Q: What does DFT-r2SCAN give for an O atom (bonded to 2 Ga and 1 Zn; 3.42 Å from the defect) at interstitial H (charge +1; as a hydroxyl; nearest metals Ga at 2.4 Å, Zn at 2.5 Å, Zn at 2.6 Å, Ga at 2.7 Å and Ga at 3.0 Å) in non-crystalline Ga-Zn oxide of metal composition Ga:Zn = 2:1 (remark: such values missed their lab check; a learned potential made the glass; includes a lasting rearrangement of the glass)?
A: The electric quadrupole coupling constant C_Q of the O-17 nucleus is 6.01 MHz and the EFG asymmetry parameter η is 0.43.

Task: estimate the DFT-r2SCAN result for an O atom (bonded to 1 Ga and 2 Zn; to 1 In, 1 Ga and 2 Zn without the defect; 3.36 Å from the defect) at an O vacancy holding two H (charge +2; as one H on metal and a hydroxyl; the missing O was bonded to 2 In and 1 Zn; nearest metals In at 1.8 Å, Zn at 2.5 Å, Zn at 2.7 Å, In at 2.8 Å and Zn at 3.2 Å) in amorphous multicomponent oxide with In, Ga and Zn cations in a mole ratio of 2:1:2 (remark: such values missed their lab check; a learned potential made the glass; the structure isn't a minimum in HSE06; includes a lasting rearrangement of the glass).
Answer: electric quadrupole coupling constant C_Q of the O-17 nucleus 3.25 MHz and EFG asymmetry parameter η 0.29

Task: estimate the HSE06 on r2SCAN geometries result for an O atom (bonded to 1 In and 3 Zn; 3.48 Å from the defect) at an O vacancy with one H 3.0 Å away (charge -1; as H on metal; the missing O was bonded to 1 In and 3 Zn; the metals nearest to the vacant site are Zn at 1.4 Å, Zn at 1.5 Å, In at 2.1 Å, Zn at 2.5 Å and Zn at 3.2 Å) in amorphous In-Zn oxide (In:Zn = 1:3) (remark: such values missed their lab check; a learned potential made the glass; it may ionize in a larger cell; metals trap two of the electrons, and in HSE06 such forms are almost never as stable as charge +1).
Answer: electric quadrupole coupling constant C_Q of the O-17 nucleus -2.54 MHz

Q: What does LAK on r2SCAN geometries give for an O atom (bonded to 2 In and 1 Zn; 3.44 Å from the defect) at interstitial H (charge -1; as a hydroxyl; nearest metals Zn at 2.2 Å, In at 2.4 Å, In at 2.5 Å, In at 2.7 Å and In at 3.1 Å) in non-crystalline In-Zn oxide of metal composition In:Zn = 5:1 (remark: such values missed their lab check; a learned potential made the glass; the structure isn't a minimum in HSE06; it may ionize in a larger cell; metals trap two of the electrons, and in HSE06 such forms are almost never as stable as charge +1; includes a lasting rearrangement of the glass)?
A: The electric quadrupole coupling constant C_Q of the O-17 nucleus is 5.04 MHz.

Q: What does DFT-r2SCAN give for an O atom (bonded to 3 Ga; 3.00 Å from the defect) at an O vacancy holding two H (charge +2; as one H on metal and a hydroxyl; the missing O was bonded to 3 Ga; nearest metals Ga at 1.9 Å, Ga at 2.2 Å, Ga at 2.3 Å, In at 3.5 Å and Ga at 3.7 Å) in non-crystalline In-Ga oxide of metal composition In:Ga = 1:5 (remark: such values missed their lab check; a learned potential made the glass)?
A: The electric quadrupole coupling constant C_Q of the O-17 nucleus is 6.33 MHz and the EFG asymmetry parameter η is 0.57.

Task: estimate the DFT-r2SCAN result for an O atom (bonded to 4 Zn; 3.96 Å from the defect) at an O vacancy (charge 0; the missing O was bonded to 5 Zn; nearest metals Zn at 1.9 Å, Zn at 2.0 Å, Zn at 2.1 Å, Zn at 2.4 Å and Zn at 2.6 Å) in non-crystalline Ga-Zn oxide of metal composition Ga:Zn = 1:5 (remark: such values missed their lab check; a learned potential made the glass).
Answer: electric quadrupole coupling constant C_Q of the O-17 nucleus -2.15 MHz and EFG asymmetry parameter η 0.89

Task: estimate the LAK on r2SCAN geometries result for an O atom (bonded to 1 In, 1 Ga and 1 Zn; to 1 In, 1 Ga and 2 Zn without the defect; 2.75 Å from the defect) at an O vacancy with one H 3.1 Å away (charge -1; as H on metal; the missing O was bonded to 1 In, 2 Ga and 1 Zn; the metals nearest to the vacant site are Zn at 1.6 Å, In at 2.0 Å, Ga at 2.3 Å, In at 3.2 Å and Ga at 3.4 Å) in low-density amorphous structure of InGaZnO4 at 5.24 grams per cubic centimetre (remark: such values missed their lab check; a learned potential made the glass; it may ionize in a larger cell; metals trap two of the electrons, and in HSE06 such forms are almost never as stable as charge +1).
Answer: electric quadrupole coupling constant C_Q of the O-17 nucleus 4.92 MHz

Task: estimate the DFT-r2SCAN result for an O atom (bonded to 2 Ga and 1 Zn; 2.92 Å from the defect) at interstitial H (charge -1; as H on metal; nearest metals Ga at 1.5 Å, Ga at 2.6 Å, Ga at 2.8 Å, Ga at 3.4 Å and Zn at 3.4 Å) in amorphous In-Ga-Zn oxide (In:Ga:Zn = 1:2:1) (remark: such values missed their lab check; a learned potential made the glass; usually not the lowest form at this charge; includes a lasting rearrangement of the glass).
Answer: electric quadrupole coupling constant C_Q of the O-17 nucleus -5.43 MHz and EFG asymmetry parameter η 0.65

Task: estimate the r2SCAN with semicore states result for an O atom (bonded to 1 In and 3 Zn at 1.95 to 2.26 Å) in non-crystalline In-Zn oxide of metal composition In:Zn = 1:5 (quenched structure 6, no defects) (remark: such values missed their lab check; a learned potential made the glass).
Answer: electric quadrupole coupling constant C_Q of the O-17 nucleus -1.76 MHz

Q: What does r2SCAN with semicore states give for an O atom (bonded to 4 In at 2.09 to 2.38 Å) in amorphous In2O3 (defect-free, quenched sample 6) (remark: such values missed their lab check; a learned potential made the glass)?
A: The electric quadrupole coupling constant C_Q of the O-17 nucleus is 2.66 MHz.

Task: estimate the LAK on r2SCAN geometries result for an O atom (bonded to 1 In and 3 Ga; 2.56 Å from the defect) at an O vacancy holding one H (charge -1; as H on metal; the missing O was bonded to 1 In and 2 Ga; nearest metals Ga at 1.6 Å, Ga at 1.6 Å, In at 2.3 Å, In at 3.4 Å and Ga at 3.6 Å) in amorphous In-Ga oxide (In:Ga = 1:1) (remark: such values missed their lab check; a learned potential made the glass; metals trap two of the electrons, and in HSE06 such forms are almost never as stable as charge +1; the sign means little, as η is near 1).
Answer: electric quadrupole coupling constant C_Q of the O-17 nucleus -2.90 MHz

Q: What does LAK on r2SCAN geometries give for an O atom (bonded to 2 Ga and 1 Zn; 2.63 Å from the defect) at an O vacancy holding one H (charge -1; as H on metal; the missing O was bonded to 2 Ga and 1 Zn; nearest metals Ga at 1.4 Å, Ga at 2.0 Å, Zn at 2.0 Å, Ga at 3.3 Å and Ga at 3.5 Å) in non-crystalline Ga-Zn oxide of metal composition Ga:Zn = 1:1 (remark: such values missed their lab check; a learned potential made the glass; metals trap two of the electrons; includes a lasting rearrangement of the glass)?
A: The electric quadrupole coupling constant C_Q of the O-17 nucleus is 5.29 MHz.

Q: What does LAK on r2SCAN geometries give for an O atom (bonded to 1 In and 2 Ga at 1.84 to 2.39 Å) in amorphous multicomponent oxide with In, Ga and Zn cations in a mole ratio of 1:4:1 (quenched structure 3, no defects) (remark: such values missed their lab check; a learned potential made the glass)?
A: The electric quadrupole coupling constant C_Q of the O-17 nucleus is -4.86 MHz.

Q: What does HSE06 on r2SCAN geometries give for an O atom (bonded to 1 Ga and 3 Zn; 2.73 Å from the defect) at interstitial H (charge +1; as a hydroxyl; nearest metals Zn at 2.3 Å, Zn at 2.4 Å, Ga at 2.5 Å, Zn at 2.8 Å and Zn at 3.0 Å) in non-crystalline Ga-Zn oxide of metal composition Ga:Zn = 1:2 (remark: such values missed their lab check; a learned potential made the glass)?
A: The electric quadrupole coupling constant C_Q of the O-17 nucleus is -3.24 MHz.

Q: What does LAK on r2SCAN geometries give for an O atom (bonded to 2 Ga and 1 Zn; 3.88 Å from the defect) at interstitial H (charge -1; as H on metal; nearest metals Ga at 1.6 Å, In at 2.1 Å, In at 2.9 Å, Zn at 3.4 Å and Ga at 3.7 Å) in amorphous multicomponent oxide with In, Ga and Zn cations in a mole ratio of 2:1:3 (remark: such values missed their lab check; a learned potential made the glass; usually not the lowest form at this charge; includes a lasting rearrangement of the glass)?
A: The electric quadrupole coupling constant C_Q of the O-17 nucleus is 4.55 MHz.

Q: What does HSE06 on r2SCAN geometries give for an O atom (bonded to 4 In; to 3 In without the defect; 3.20 Å from the defect) at an O vacancy (charge +2; the missing O was bonded to 3 In and 1 Zn; nearest metals Zn at 1.8 Å, In at 2.5 Å, In at 2.7 Å, In at 2.7 Å and Zn at 3.0 Å) in non-crystalline In-Zn oxide of metal composition In:Zn = 1:1 (remark: such values missed their lab check; a learned potential made the glass; includes a lasting rearrangement of the glass)?
A: The electric quadrupole coupling constant C_Q of the O-17 nucleus is 1.64 MHz.